DFT results

Hf$_{2}$InLiO$_{6}$ (Pmm2, No. 25), 12 GPa by DFT (PBEsol) (remark: doubtful) -> direction-averaged hole mass m$_{h}$ (harmonic mean) 1.760 m_e
chalcopyrite MgSnAs2 (I-42d) by vdW-DF -> calculated band-gap energy 0.2 eV